formula	space group	system	method	result
MnB₄	#71	+3% shear, axes [001] and [100]	SevenNet-l3i5 (machine-learned potential)	energy relative to the unstrained cell 3.368 meV/atom; shear stress 4.868 GPa
LiNCO	R3m	-	PBEsol	lowest optical phonon at the zone centre (negative if imaginary) 88.81 cm⁻¹; mean electronic relative permittivity 2.582; long-wavelength refractive index (mean over directions) 1.607; birefringence (extraordinary less ordinary index) 0.332